Calculated properties

At the r²SCAN level, Mn replacing N in V2N (P-31m) (the lowest of the inequivalent sites) (remark: not checked against measurements) shows a Mn impurity formation energy, referenced to bulk Mn and N2 of 6.19 eV.
According to r2SCAN-D4//ωB97X-D3(BJ), the gas-phase protolysis Sc(MeCp)3 + HI → Sc(MeCp)2I + MeCpH (MeCpH: 1-methylcyclopentadiene) (remark: the same calculation in ωB97M-V missed its lab check on transition metals' reaction enthalpies) has a heat of reaction ΔH at 298 K of -100.6 kJ/mol.
At the r²SCAN level, La replacing Hf complexed with the H interstitial in HfSiO4 (I41/amd) (charge 0, atom: O with 1 H at 1.00 Å, 1 Si at 1.70 Å, 1 Hf at 2.35 Å and 1 La at 2.58 Å, 1.0 Å from the defect) shows a ground-state Bader charge of O of -1.49 e and a change in O Bader charge relative to the perfect crystal of -0.01 e.
At the HSE level, C on O's site next to Sr on Hf's site in HfZrO4 (Pc) (polar orthorhombic phase, Hf and Zr in alternate (001) planes, charge +1, spin 1/2, on the O site with 2 Hf and 2 Zr at a mean 2.19 Å, about C1 symmetry, nucleus: O with 1 Hf at 2.06 Å, 2 Zr at 2.11 to 2.26 Å and 1 Sr at 2.45 Å, 2.78 Å from the atom with the most spin) (remark: this charge is never the stable one) shows an isotropic ¹⁷O HFCC of -15.8 MHz, a ¹⁷O dipolar hyperfine coupling T (A∥ = a_iso + 2T) of -5.15 MHz, a Voronoi spin population of the atom of 0.035 electrons, a s contribution to the site's PAW-sphere spin magnetisation of 0.002 electrons and a l = 1 component of the spin population in the atom's PAW sphere of 0.024 electrons.
According to rev-vdW-DF2, the transition state for O diffusion into Ru(0001) (the most weakly bound atom of an adsorbed layer of 15.7 O atoms/nm² (9 per cell), with the others left on the surface, between its most stable site on the surface and that up to 2.15 Å deep) has an O vib. freq. (fixed host, lower of 2 modes ⊥ to path) of 611 cm-1 and a frequency ν of the stiffer of the two O vibrations perpendicular to the diffusion path, host held fixed of 780 cm-1.
At the HSE level, the near-interface V_Ga-2H complex at Al2SiO5 on GaN(0001) (3.5 Å into the GaN from interface 1, the Ga face, (0001), of GaN against Al2SiO5) (remark: one site in one model; a metastable level; this method missed its lab check) shows an E(0/-1) − EV, with EV of GaN of 1.30 eV.
At the HSE06 on r2SCAN geometries level, a Ga atom (bonded to 4 O; to 5 O without the defect; 3.11 Å from the defect) at interstitial H (charge -1; as a hydroxyl; nearest metals Ga at 2.4 Å, Ga at 2.5 Å, Ga at 2.6 Å, Ga at 3.1 Å and Ga at 3.2 Å) in amorphous Ga-Zn oxide (Ga:Zn = 5:1) (remark: such values missed their lab check; a learned potential made the glass; metals trap two of the electrons; includes a lasting rearrangement of the glass; the sign means little, as η is near 1) shows a gallium-71 quadrupolar coupling C_Q of 23.7 MHz.
At the optB88-vdW//rev-vdW-DF2 level, the reaction HfBr4* + Si* → HfBr3* + SiBr* on Si-terminated HfSi(210) (axes b < c < a) (remark: this method puts whole depositions too far uphill) shows a reaction energy E_rxn, non-interacting separate adsorbates of 0.35 eV.
At the RPBE on rescaled r2SCAN geometries level, an additional C atom in a-Ru80P20 (in one cell, at the highest saddle of the easiest endless path, with nearby atoms Ru 1.87, Ru 1.88, Ru 2.03, Ru 2.05 Å away, without zero-point energy) (remark: not checked against measurements; for H in metallic glasses such barriers are mostly above the measured ones; a learned potential made the glass) shows an Ea,perm per atom (diamond reference) of 1.79 eV and an activation energy for diffusion Qd of 1.18 eV.
At the LAK on r2SCAN geometries level, an O atom (bonded to 2 Ga and 2 Zn; 3.65 Å from the defect) at an O vacancy (charge +2; the missing O was bonded to 2 Ga and 1 Zn; nearest metals Ga at 1.9 Å, Zn at 2.6 Å, Ga at 2.6 Å, Ga at 3.3 Å and Zn at 3.4 Å) in a-InGaZnO (In:Ga:Zn = 1:3:2) (remark: such values missed their lab check; a learned potential made the glass) shows a NQCC C_Q for ¹⁷O of 2.50 MHz.
At the LDA on r2SCAN+rVV10 geometries level, a shorted thin-film capacitor of wurtzite-structured Ga0.67Sc0.33N(0001) with C-terminated TiC(111) as top and bottom electrodes (8 cation planes thick, ordered alloy with zigzag chains of the rarer cation, rock-salt TiC strained to fit the film, single domain) (remark: the same calculation in r2SCAN+rVV10 missed its lab check; the electrode is strained by up to 6.3%; an electrode reconstructed; an interface reacted; includes any change in the interface's bonding) shows a ferroelectric modulation of the electron barrier height (polarisation away from minus towards the electrode) of -0.11 eV.
At the r²SCAN level, B replacing Ga complexed with a native N interstitial in wurtzite GaN (P63mc) (charge +2, Cs symmetry, local vibrational mode: the 10th highest of 11, in a phonon gap) (remark: its lab check passed, but had no case like this) shows a harmonic vibrational frequency shift on substituting ¹⁰B for the defect's ¹¹B of 4.0 cm-1 and an isotopic shift in harmonic frequency on replacing ¹⁴N with ¹⁵N at a site 1.46 Å from the defect's B of -8.2 cm-1.
At the HSE level, a substitutional Au impurity complexed with a substitutional Sb impurity in diamond cubic Si (Fd-3m) (charge +1, spin 1/2, about Cs symmetry, nucleus: Si with 4 Si at 2.35 to 2.36 Å, 3.77 Å from the atom with the most spin, mean of 2 alike) (remark: the ground state is unsure; the isotropic part lacks core polarization) shows a ²⁹Si principal hyperfine coupling constant (smallest in magnitude) of -13.0 MHz, a middle principal silicon-29 HFC value by magnitude of -13.6 MHz and a largest-magnitude principal value of the ²⁹Si hyperfine tensor of -27.2 MHz.
According to transition-state theory on ωB97M-V//r2SCAN+rVV10, the ligand transfer F* + CH3OH → OCH3* + HF, which hands OCH3 to a top Si atom (originally bonded to 3 O and 1 F) on α-cristobalite SiO2(101) with 4.9 × 10¹⁴ F atoms per cm² (1.63 nm² cell) (remark: r2SCAN+rVV10 missed its lab check on barriers) has a log10 of the rate per vacant site in s⁻¹ for barrier crossing from the gas phase, 1 Torr and 150 °C of -8.3, a log10 of the rate per vacant site in s⁻¹ for barrier crossing from the gas phase, 1 Torr and 250 °C of -6.5, a log10 of the rate per vacant site in s⁻¹ for barrier crossing from the gas phase, 1 Torr and 350 °C of -5.2, a log10 of the rate constant (s⁻¹) from the adsorbed state at 150 °C of -2.2, a log10 of the rate constant (s⁻¹) from the adsorbed state at 250 °C of 0.4 and a log10 of the rate constant (s⁻¹) from the adsorbed state at 350 °C of 2.2.
At the rev-vdW-DF2 level, AlBrCl2 at Al-terminated ZrAl3(110) (D0₂₃ phase) (remark: this method missed its lab check on binding energies) shows an adsorption free energy in the harmonic approximation at 200 °C and 10 Pa of -0.94 eV, an adsorption free energy in the harmonic approximation at 300 °C and 10 Pa of -0.68 eV and an adsorption free energy in the harmonic approximation at 400 °C and 10 Pa of -0.42 eV.
At the optB86b-vdW on r2SCAN geometries level, Zn dissolved in Nb4N3 (I4/mmm) (rich limits set by the pure elements or spontaneous vacancies, ignoring other compounds) (remark: the same calculation in r2SCAN missed its lab check) shows an equilibrium Ea for Nb-vacancy-assisted diffusion from the ground-state site, Nb-rich of 5.28 eV and an activation energy for Nb-vacancy-mediated diffusion at equilibrium under N-rich conditions, referenced to the most stable site of 3.27 eV.
At the GGA-PBEsol level, a CuLaP2S6 monolayer with the CuInP2S6 prototype structure (in a form with no polar shift, on its own relaxed lattice) (remark: not checked against measurements) shows a total-energy difference E_tot − E_tot(polar) of 249.03 meV per 10-atom cell.
At the transition-state theory with Eckart tunneling on ωB97M-V//ωB97X-D3(BJ) level, the protonolysis reaction WCl5 + CH3C(O)OH → W(CH3C(O)O)Cl4 + HCl in the gas phase (remark: this method missed its lab check on rates; part of the path wasn't followed, so the barrier may be higher; overstated, as the saddle lies below the reactants; strong spin-orbit coupling is left out) shows a log10(k∞/k_coll) at 100 °C of -3.6, a log10(k∞/k_coll) at 200 °C of -3.8, a log10(k∞/k_coll) at 300 °C of -3.9 and a log10(k∞/k_coll) at 400 °C of -4.0.
At the rev-vdW-DF2 level, an ordered monolayer of the carboxylic acid C8H8O2 (R-COOH → RCOO* + ½ H2, R = benzyl) on bare Co(0001) (4.76 molecules per nm², 2 per cell) shows an avg. no. of bonds to substrate of 2 per molecule and an average O(molecule)–Co(surface) bond distance of 1.98 Å.
At the r2SCAN+rVV10 level, the band of the antisymmetric C-H stretch of CH3 bonded to Si (3 modes per cell) at the reacting site after the step SiMe2(NMe2)2 → SiMe2(NMe2)* + NMe2* on pristine m-HfO2(-111) surface (1.3 nm² cell) (remark: such values missed their lab check in r2SCAN+rVV10; the product may have lower forms) shows an intensity-weighted mean harmonic frequency of 3099 cm-1, a 0→1 transition wavenumber (Morse oscillator estimate) of 2966 cm-1 and a harmonic wavenumber with deuterium substituted for hydrogen of 2292 cm-1.
At the PBE0-D3(BJ)/SMD//B3LYP-D4 with no outer waters and a literature proton hydration energy level, the dissociation of aqueous [Pt(C2H8N2)(H2O)2]²⁺ into [Pt(C2H8N2)(OH)(H2O)]⁺ and H⁺ (ligand, in any protonation state: ethylenediamine) (remark: the same calculation in ωB97M-V/SMD missed its lab check; the method's mean absolute error on like measurements is 4.1 log units) shows a pK_a at 25 °C of 3.9.
At the PBEsol with a finer k-mesh on r2SCAN+rVV10 geometries level, a slab of Pca2_1 Hf0.5Zr0.5O2(111) in contact on both sides with the (111) surface of short-circuited platinum electrodes (6 cation planes thick, ordered alloy, fcc Pt strained to fit the film, abrupt single-domain model, polarization counted from cubic fluorite, polarized from bottom to top, with one O vacancy just above cation plane 5 from the bottom (by its place in the cubic fluorite), on a site that is fourfold in the bulk, one per 45 Å², neutral cell) (remark: not checked against measurements; an electrode reconstructed) shows an E_f(vacancy) (vs. O2 at 0 K, uncorrected) of 5.11 eV.
At the PBEsol + Kubo-Greenwood level, Ga randomly substituted for Al in NiAl (Pm-3m) (25.0 per 100 lattice sites, or 50% of the Al sites, atoms at rest, averaged over directions) (remark: may be somewhat high, as the method gives the perfect crystal a resistivity too) shows a ρ0 of 1.7 μΩ·cm and a ratio of residual resistivity ρ0 to defect content of 0.068 μΩ cm per % of sites.
At the HSE level, N replacing O complexed with Y replacing Zr in zircon-type ZrSiO4 (in its lowest form at each charge) (remark: the supercell may bias an open shell's anisotropy; not checked against measurements) shows a lowest principal value of the force dipole tensor at defect charge q = 0 (positive when it dilates the crystal) of 11.8 eV, a median of the three elastic dipole tensor eigenvalues for the defect with charge 0 (positive when the crystal tends to expand) of 16.2 eV and a highest principal component of the elastic dipole tensor, P_max (charge state 0, positive for expansion of the host) of 18.7 eV.
At the r2SCAN with a full core hole level, an O atom (neighbours Ga at 1.90 Å (which has 4 O), Zn at 1.99 Å (4 O), Zn at 2.00 Å (5 O), In at 2.19 Å (5 O)) in a-InGaZnO (In:Ga:Zn = 1:2:1) (defect-free, quenched sample 5, rearranged to a lower form, 1 eV broadening, energy scale calibrated to ZnO's measured peak) (remark: such values missed their lab check; a learned potential made the glass) shows an O K-edge absorption onset at a cross section of 0.25 Mb of 532.38 eV, a spectral centroid Ec of the oxygen K-edge absorption in the range 528 to 548 eV of 538.92 eV, an O K-edge XAS peak position (1st of 2 peaks) of 535.0 eV and a hν at the 2nd of 2 O K-edge absorption maxima of 541.4 eV.
At the GGA-PBEsol level, the band of the antisymmetric Si-O stretch of O bonded to Ga and Si (mixed with the Ga-O stretch of O bonded to Ga and Si; one mode per cell) at the reacting site after the step O-H* + O-SiH2(NEt2)* → (O)2SiH2* + HNEt2 (earlier: SiH2(NEt2)2 binds at O-H and loses NEt2 as HNEt2) on amorphous InGaZnO4 with 6.9 OH per nm² (1.2 nm² cell) (remark: not checked against measurements; one small patch, and a learned potential made the glass; the product may have lower forms; rough, from few k-points) shows an infrared intensity per cell, sum of the two in-plane polarizations of 280 km/mol.
At the PBEsol ΔSCF on r2SCAN+rVV10 geometries level, a C atom (bonded to 3 H and C) of intact adsorbed AlH3(NEtMe2) on hydroxylated α-Al2O3(0001), with 15.3 bridging OH per nm² (coverage 0.73 per nm²) (remark: its lab check passed, but had no case like this) shows a binding energy Eb of the carbon 1s level with respect to the vacuum level of the surface without adsorbates (calibrated to one measured line) of 289.92 eV.
At the PBEsol on rescaled r2SCAN geometries (VASP) level, substitutional Si solute on the Au site at a coherent (111) twin boundary in Au (Fm-3m) (relative to its site in the bulk) (remark: not checked against measurements) shows an E_seg (hexagonal stacking, 0.0 Å from the fault midplane) of -0.038 eV and a site energy at 2.4 Å from the fault center (cubic stacking) of -0.032 eV.
At the ωB97M-V//r2SCAN+rVV10 level, the etch reaction LaCl3(s) + N2H4(g) → LaCl3(N2H4)(g) of LaCl3(s) (P63/m) (remark: only r2SCAN+rVV10 has a lab check's verdict) shows a ΔE_rxn per atom removed (overall reaction) of 2.49 eV.
At the r²SCAN level, an In atom (bonded to 5 O; 3.85 Å from the defect) at an O vacancy holding one H (charge -1; as H on metal; the missing O was bonded to 4 In; nearest metals In at 2.0 Å, In at 2.5 Å, In at 2.5 Å, Ga at 2.7 Å and In at 3.2 Å) in a-InGaZnO (In:Ga:Zn = 10:1:1) (remark: not checked against measurements; a learned potential made the glass; it may ionize in a larger cell; metals trap two of the electrons, and in HSE06 such forms are almost never as stable as charge +1; includes a lasting rearrangement of the glass; without the cell's charged background, about 0.2 eV higher per unit of positive charge; with the core hole its sign may differ) shows an initial-state In 1s core-level binding energy shift relative to the In average in the defect-free film of 0.05 eV and an initial-state contribution to the In 1s binding energy shift, referenced to the same atom with no defect present of -0.16 eV.
At the DD-RSH-CAM level, the Ru interstitial in Al7BN8 (Cm) (an ordered alloy) (remark: a lower state may be missing; the carriers may be the host's own; a charge may not be stable; this method missed its lab check) shows a minimum stable charge state of -2 e.
At the LAK with a full core hole on r2SCAN geometries level, an O atom (neighbours In at 2.02 Å (which has 4 O), In at 2.09 Å (5 O), In at 2.16 Å (5 O); 2.61 Å from the defect) at an O vacancy (charge 0; the missing O was bonded to 1 In, 1 Ga and 1 Zn; nearest metals Zn at 1.6 Å, Ga at 1.6 Å, In at 2.2 Å, Ga at 3.2 Å and Ga at 3.7 Å) in a-InGaZnO (In:Ga:Zn = 3:2:1) (1 eV broadening, energy scale calibrated to ZnO's measured peak) (remark: not checked against measurements; a learned potential made the glass) shows a peak absorption cross section at the oxygen K edge (1st peak out of 3) of 0.73 Mb, an O K-edge XAS peak cross-section (peak 2 of 3) of 0.73 Mb and a maximum cross-section of the 3rd of 3 peaks in the O K-edge absorption spectrum of 0.67 Mb.